Relaxed structures from a DFT study of Mn on Ga's site next to a vacancy of Ga in GaN (P63mc)

They can include metastable forms, forms that only their symmetry keeps from distorting, and reference structures, such as a clean host or a free molecule. Many lattices were held, and may come from another functional. Learned potentials proposed many of the starting structures, and made any amorphous part.

A supercell with the defect (76 Ga, 1 Mn and 78 N atoms, charge -2, net moment 5 μB), relaxed in HSE06:
155
Lattice="11.1438 -2.7574 5.1846 -1.592 -8.2721 10.3692 6.3679 -5.5148 -10.3692" pbc="T T T"
N 7.961 -6.434 -8.434
Ga 6.372 -7.348 -7.782
N 9.533 -7.362 -5.851
N 6.363 -7.353 -5.825
N 12.746 -7.356 -5.846
N 4.773 -4.598 -5.821
Ga 6.369 -9.19 -5.183
Ga 9.552 -9.177 -5.173
Ga 4.773 -6.434 -5.184
Ga 7.966 -6.437 -5.192
Ga 11.138 -6.44 -5.151
N 11.132 -6.572 -3.298
N 6.359 -9.196 -3.229
N 9.529 -9.215 -3.227
N 12.756 -9.206 -3.224
N 15.926 -9.193 -3.234
N 4.772 -6.439 -3.227
N 7.949 -6.447 -3.237
N 3.182 -3.679 -3.231
N 6.359 -3.683 -3.23
Ga 4.767 -10.112 -2.585
Ga 7.956 -10.115 -2.593
Ga 11.145 -10.089 -2.604
Ga 14.33 -10.106 -2.592
Ga 6.368 -7.36 -2.591
Ga 15.911 -7.352 -2.595
Ga 9.592 -7.329 -2.607
Ga 12.69 -7.307 -2.608
Ga 4.765 -4.599 -2.594
Ga 7.941 -4.637 -2.57
N 6.367 -12.864 -0.639
N 4.783 -10.107 -0.635
N 7.96 -10.109 -0.639
N 11.145 -10.108 -0.645
N 14.328 -10.111 -0.635
N 3.18 -7.356 -0.631
N 6.367 -7.351 -0.636
N 9.546 -7.355 -0.641
N 12.736 -7.354 -0.64
N 4.776 -4.598 -0.639
N 7.955 -4.597 -0.633
N 3.19 -1.839 -0.645
N 11.139 -4.576 -0.501
Ga 4.772 -11.946 -0.001
Ga 7.958 -11.946 -0.01
Ga 11.146 -11.939 -0.001
Ga 14.326 -11.946 0.004
Ga 6.37 -9.19 0
Ga 9.557 -9.179 -0.01
Ga 12.732 -9.178 -0.006
Ga 4.771 -6.438 0.003
Ga 7.972 -6.436 0.001
Ga 11.142 -6.381 -0.048
Ga 14.314 -6.432 -0.008
Ga 3.185 -3.676 -0.004
Ga 6.372 -3.679 -0.001
Ga 1.588 -0.923 -0.022
N 9.557 -14.712 1.927
N 7.954 -11.945 1.936
N 11.144 -11.946 1.946
N 9.555 -9.192 1.944
N 3.195 -3.663 1.947
N 6.365 -3.677 1.949
N 14.323 -11.95 1.955
N 4.777 -11.949 1.954
N 3.231 -9.192 1.965
N 6.382 -9.187 1.954
N 12.737 -9.197 1.951
N 11.142 -6.455 1.96
N 1.62 -6.385 1.962
N 4.782 -6.429 1.958
N 7.96 -6.432 1.958
N 9.528 -3.662 1.974
Ga 11.143 -4.598 2.536
Ga 6.366 -12.872 2.575
Ga 9.549 -12.876 2.569
Ga 12.727 -12.869 2.616
Ga 4.795 -10.112 2.595
Ga 7.972 -10.107 2.579
Ga 11.142 -10.111 2.611
Ga 14.32 -10.114 2.599
Ga 3.182 -7.354 2.588
Ga 9.559 -7.354 2.591
Ga 12.726 -7.356 2.59
Ga 6.372 -7.35 2.592
Ga 1.606 -4.572 2.595
Ga 4.777 -4.589 2.595
Ga 7.958 -4.59 2.597
Ga 3.19 -1.829 2.584
Ga 6.37 -1.836 2.589
N 6.35 -12.874 4.525
N 9.499 -12.909 4.478
N 12.771 -12.904 4.541
N 7.962 -10.103 4.53
N 11.13 -10.061 4.54
N 6.367 -7.351 4.549
N 3.187 -7.35 4.549
N 12.744 -7.35 4.547
N 1.593 -4.589 4.55
N 4.775 -4.59 4.548
N 11.145 -4.599 4.525
N 14.336 -15.634 4.553
N 1.605 -10.111 4.557
N 4.786 -10.112 4.554
N 9.541 -7.341 4.55
N 7.953 -4.594 4.552
Ga 7.972 -11.966 5.119
Ga 12.734 -14.707 5.19
Ga 4.774 -11.954 5.182
Ga 14.31 -11.961 5.198
Ga 3.184 -9.192 5.182
Ga 6.378 -9.193 5.184
Ga 9.558 -9.186 5.184
Ga 12.719 -9.198 5.195
Ga 1.593 -6.43 5.186
Ga 4.776 -6.427 5.183
Ga 7.958 -6.426 5.187
Ga 11.147 -6.431 5.169
Ga 6.366 -3.658 5.199
Ga 9.558 -3.683 5.173
Mn 11.08 -11.988 5.281
N 7.735 -11.818 7.036
N 12.744 -14.708 7.144
N 11.379 -11.801 7.075
N 3.195 -9.191 7.14
N 6.374 -9.18 7.14
N 9.565 -9.176 7.144
N 1.59 -6.438 7.142
N 4.777 -6.429 7.137
N 7.967 -6.435 7.143
N 11.149 -6.425 7.134
Ga 12.747 -12.866 7.785
Ga 1.591 -10.108 7.767
Ga 4.786 -10.114 7.771
Ga 7.989 -10.073 7.804
Ga 11.17 -10.089 7.791
Ga -0.001 -7.36 7.773
Ga 3.186 -7.35 7.771
Ga 6.368 -7.34 7.776
Ga 9.561 -7.344 7.778
N 4.782 -10.112 9.723
N 7.96 -10.098 9.738
N 11.149 -10.091 9.744
N 3.187 -7.351 9.725
N 6.367 -7.349 9.728
N 9.551 -7.348 9.734
Ga 11.11 -11.963 10.334
Ga 7.995 -11.964 10.355
Ga 3.188 -9.194 10.354
Ga 6.371 -9.189 10.37
Ga 9.557 -9.193 10.377
N 11.164 -11.939 12.335
N 6.366 -9.186 12.314
N 9.547 -9.19 12.331
Ga 7.95 -10.111 12.969
